At the optB88-vdW on rev-vdW-DF2 geometries level, an ordered monolayer of the phosphonic acid C10H6F17O3P (R-PO(OH)2 → RPO3* + H2, R = 1H,1H,2H,2H-perfluorodecyl) on clean Rh(111) (3.22 × 10¹⁴ molecules/cm², 2 per cell) (remark: not checked against measurements) shows a SAM formation energy per molecule vs the unfunctionalized surface and gas-phase precursor (negative if exothermic) of -2.06 eV. According to r2SCAN with half a core hole, an O atom (neighbours Ga at 1.93 Å (which has 5 O), Zn at 1.98 Å (4 O), In at 2.25 Å (5 O), In at 2.37 Å (5 O); 2.55 Å from the defect) at an O vacancy (charge 0; the missing O was bonded to 1 In, 1 Ga and 1 Zn; nearest metals Ga at 1.4 Å, In at 1.8 Å, Zn at 2.0 Å, In at 3.6 Å and In at 3.8 Å) in a-In–Ga–Zn–O with cation ratio In:Ga:Zn = 2:1:1 (remark: such values missed their lab check; a learned potential made the glass) has an E_onset(with defect) − E_onset(without defect) for the same atom's O K-edge absorption of -0.30 eV and an O K-edge XAS centroid shift vs. the same atom in the defect-free structure of -0.15 eV. At the r2SCAN + transition-state theory with a kT/h prefactor level, a dangling bond on a Si atom back-bonded to two Si atoms and one O atom near the HfO2/SiO2/Si(001) interface (model 2) (0.5 Å into the Si from interface 1, the upper (001) face of Si against SiO2, total charge 0, reaction: Si• + H2O → Si-OH + H) (remark: one path at one site in one model; the released atom ends up bonded, not free; not checked against measurements) shows a log10 of the forward rate constant (s⁻¹) from the ZPE-corrected barrier at 125 °C of 10.8, a log10 of the forward rate constant (s⁻¹) from the ZPE-corrected barrier at 400 °C of 11.9, a log10(k_rev/s⁻¹) with zero-point energy correction at 125 °C of -12.0 and a log10(k_rev/s⁻¹) with zero-point energy correction at 400 °C of -1.6. According to optB88-vdW//rev-vdW-DF2, the SiHI2 adsorbate on a C54-type TiSi2(111) slab with Si termination and 1.7 preadsorbed C6H6 per nm² (cell cross-section 1.82 nm^2) (remark: the same calculation in rev-vdW-DF2 missed its lab check on clean surfaces; the clean surface's cell may differ in width) has an adsorption energy penalty vs. the clean surface (positive = weaker binding) of -0.35 eV. According to LAK on r2SCAN geometries, a Zn atom (bonded to 5 O; 3.75 Å from the defect) at interstitial H (charge -1; as a hydroxyl; nearest metals Zn at 2.2 Å, Zn at 2.5 Å, Zn at 2.6 Å, In at 2.8 Å and In at 2.9 Å) in amorphous indium zinc oxide with an atomic In:Zn ratio of 1:2 (remark: such values missed their lab check; a learned potential made the glass; it may ionize in a larger cell; metals trap two of the electrons, and in HSE06 such forms are almost never as stable as charge +1; the sign means little, as η is near 1) has a ⁶⁷Zn NQCC (C_Q) of -12.9 MHz. At the B2GP-PLYP-D3(BJ)//ωB97X-D3(BJ) level, the gas-phase dissociative electron attachment e⁻ + SeMe(OSiMe3) → Se(OSiMe3)⁻ + CH3 (remark: not checked against measurements) shows a minimum energy thermochemically required for the reaction at 0 K of 0.51 eV. At the r2SCAN+rVV10 level, B on Mo's site in 2H-MoTe2 (space group P63/mmc) (remark: this charge state isn't settled) shows a Bader charge of the B atom in charge state 0 of -0.04 e and a Bader charge of the B atom in charge state -1 of -0.04 e. According to r²SCAN, a vanadium atom occupying an aluminum lattice site in rhombohedral LaAlO3 (space group R-3c) (charge state +2) has an avg. Bader charge (6 O sites, 1.9 Å from defect center) of -1.32 e, an avg. Bader charge (8 La sites, 3.4 Å from defect center) of 2.16 e and an avg. Bader charge (2 Al sites, 3.8 Å from defect center) of 2.52 e. At the ωB97M-V/SMD//B3LYP-D4 level, the fourth transition state in the aqueous cleavage of the Si-Ge bond of SiF3-Ge(GeH3)3 (a cluster model of SiGe) by F⁻ (3 further explicit waters, etchant at 1 mol/L, associative path; at this point: H transfer) shows an IAO atomic charge at the Si centre of 2.07 e and an IAO partial charge of the leaving germanium atom of -0.42 e. At the GGA-PBEsol level, the band of the Si-O stretch of OH bonded to Hf and Si (one mode per cell) at the reacting site before the step O-HfCl3* + H2 → O-HfHCl2* + HCl (earlier: HfCl4 binds at O-H and loses Cl as HCl) on hydroxylated α-cristobalite SiO2(101) (single silanols, 4.9 OH/nm²) (supercell cross-section 1.6 nm²) (remark: such values missed their lab check in r2SCAN+rVV10; less sure, as it couples to atoms that were held) shows an ω_harm of 807 1/cm. According to r2SCAN-D4/SMD//B3LYP-D4 with no outer waters and a literature proton hydration energy, H⁺ release from [Au(C3H4N2)(H2O)3]³⁺ to form [Au(C3H4N2)(OH)(H2O)2]²⁺ in aqueous solution (ligand, in any protonation state: imidazole) (remark: the same calculation in ωB97M-V/SMD missed its lab check; the method's mean absolute error on like measurements is 4.0 log units) has a dissociation constant (pKa, 25 °C) of -16.6. According to transition-state theory on HSE06-D3(BJ)//r2SCAN+rVV10, the etch step NF3(g) → 2 F (each on 1 Ti) + NF (on 1 O), with the surface's Ti-O parted (NF3 breaking its N-F bond) on clean (110) facet of rutile-structured TiO2 (1.15 nm^2 surface supercell) (remark: not checked against measurements; sensitive to the slab's thickness) has a log10 of the reaction rate per free site (s⁻¹) from the gas at 1 Torr and 25 °C of -9.5, a log10 of the reaction rate per free site (s⁻¹) from the gas at 1 Torr and 250 °C of -4.7, a log10 of the reaction rate per free site (s⁻¹) from the gas at 1 Torr and 600 °C of -1.9, a log10 of the unimolecular rate constant in s⁻¹ at 25 °C, adsorbed state to transition state of -4.1, a log10 of the unimolecular rate constant in s⁻¹ at 250 °C, adsorbed state to transition state of 3.0 and a log10 of the unimolecular rate constant in s⁻¹ at 600 °C, adsorbed state to transition state of 6.9. According to HSE06 on r2SCAN+rVV10 geometries, a free-standing Hf0.5Zr0.5O2 slab (parent phase: polar orthorhombic Pca21, orientation: (101), cation layers: 6) (spontaneous polarization along c, Hf and Zr on alternating atomic planes, 1 × 2 lateral cell, positive face gains and negative face loses 1 O²⁻ per 74 Å²) (remark: not checked against measurements) has a vacuum level step across the film (positive-polarization side minus negative-polarization side) of 0.39 eV. At the LAK on r2SCAN geometries level, a Ga atom (bonded to 5 O; 3.10 Å from the defect) at interstitial H (charge +1; as a hydroxyl; nearest metals Ga at 2.6 Å, Ga at 2.6 Å, Ga at 2.7 Å, Ga at 3.1 Å and In at 3.3 Å) in amorphous indium gallium oxide with an atomic In:Ga ratio of 1:2 (remark: such values missed their lab check; a learned potential made the glass; includes a lasting rearrangement of the glass) shows a ⁷¹Ga quadrupolar coupling constant C_Q of -11.5 MHz. At the harmonic transition-state theory on r2SCAN+rVV10//rev-vdW-DF2 level, N2H4* → NH2NH* + H* on Ru(0001) precovered with 9.8 CO/nm² (cell cross-section 1.02 nm^2) (remark: the same calculation in rev-vdW-DF2 missed its lab check on clean surfaces' barriers; any barrier to entering the layer is left out) shows a log10 of the unblocked reaction probability per gas-surface encounter at 300 °C (no blocking by the layer) of 0.0. At the PBEsol ΔSCF on r2SCAN+rVV10 geometries level, a Mo atom (bonded to 4 N) of intact adsorbed Mo(NtBu)2(NMe2)2 on clean Cu(111) (θ = 0.67 nm⁻²) (remark: not checked against measurements; less sure for a transition metal in a compound) shows a core-level Mo 3d5/2 binding-energy shift (relative to Mo bonded to 4 N in gaseous Mo(NtBu)2(NMe2)2, after adding the adsorbate-free surface's work function) of -0.31 eV. At the r2SCAN ΔSCF level, the metal atom (of those within 4 Å) whose 1s level changes most at an O vacancy (charge +2) in a-In–Ga–Zn–O with cation ratio In:Ga:Zn = 1:1:2 (remark: not checked against measurements; a learned potential made the glass; some sites include a lasting rearrangement of the glass) shows a 1σ width of the Zn 2p core-level shift (CLS) distribution for the 22 sites where that species is Zn of 0.27 eV. At the DD-RSH-CAM level, an iron atom occupying a boron lattice site (Fe_{B}) in Al7BN8 (space group Cm) (atomically ordered alloy) shows a shortest Fe–N bond length, q = -3 of 2.07 Å and a Δr(Fe) from the lattice site, q = -3 of 0.10 Å. At the HSE06 (partly with r2SCAN force constants) + T-matrix and Boltzmann transport level, an antimony atom occupying a zinc lattice site (Sb_{Zn}) in ZnInGaO4 (space group R3m) (ordered structure, charge state +2, 1 unpaired electron, free-carrier scattering neglected, defect concentration 1 × 10²⁰ cm⁻³) (remark: the same calculation in r2SCAN missed its lab check on dopants that give free carriers; the defect's scattering is probably a little low; leaves out scattering by the defect's spin or reorientation; the real, disordered material conducts heat much less well) shows an average phonon-defect scattering rate at 0.5 THz of 0.61 ns⁻¹, an average phonon-defect scattering rate at 1 THz of 24 ns⁻¹, an average phonon-defect scattering rate at 1.5 THz of 360 ns⁻¹, an average phonon-defect scattering rate at 2 THz of 170 ns⁻¹, an average phonon-defect scattering rate at 3 THz of 67 ns⁻¹ and an average phonon-defect scattering rate at 4 THz of 76 ns⁻¹. According to LAK on r2SCAN geometries, ZnTe (F-43m) at 6.25% P occupancy of the Te site (1.1×10²¹ P atoms per cm³) (non-SOC calculation, ordered array of charge-neutral dopants, undoped r2SCAN+rVV10 cell parameters) (remark: the same calculation in HSE06 missed its lab check) has a rigid-band blue shift of the absorption edge of the undoped host at the same hole density of 0.454 eV, a conductivity effective mass of the undoped host with the same number of holes in the rigid-band model of 0.548 m_0 and a bare plasma frequency ω_p of the pristine host under rigid-band p-type doping to the same carrier density of 1.67 eV. At the rev-vdW-DF2 level, the TiSi(210) slab with one As atom substituted at the Ti site 0.8 Å below its Si/Ti-terminated surface (cell axes ordered b < c < a, As displaced from the lattice site after relaxation) (remark: this method missed its lab check on pure metals) shows a substitutional incorporation energy (As source: gaseous AsH3 minus 3/2 H2, Ti sink: crystalline Ti) of 1.52 eV and a solute segregation energy (zero at the corresponding site 5.1 Å deep, negative where this site is more stable) of -1.52 eV. At the RPBE at r2SCAN's lattice level, a silicon–carbon defect pair (Si_{Hf}–C_{O}) in ferroelectric orthorhombic HfO2 (charge +1, at a 4-fold site of O, C1 symmetry, local vibrational mode: the 2nd highest of 4, mainly a stretch of O-Si) (remark: its lab check passed, but had no case like this) shows a harmonic vibrational wavenumber of 855 1/cm. According to r2SCAN + SOC + Boltzmann transport, Lu2Ni2In (space group Cmmm) (in the setting with a < b) (remark: the same calculation in r2SCAN missed its lab check) has a phonon-limited electrical resistivity along a at 673 K of 25.8 uOhm cm, a ρ_ph along the b axis at 673 K of 84.8 uOhm cm, a ρ_c(673 K), phonon-limited of 31.0 uOhm cm and a direction-averaged phonon-limited resistivity at 673 K of 36.2 uOhm cm. At the r2SCAN+rVV10 level, the ligand transfer F* + SiCl3(CH3) → Cl* + SiFCl2(CH3), which hands Cl to a top Sc atom (originally bonded to 5 F) on ScF3(100) slab at its fivefold-coordinated site (1.62 nm^2 surface supercell) shows a length of the Cl–Sc bond formed in the reaction, in the product geometry of 2.66 Å.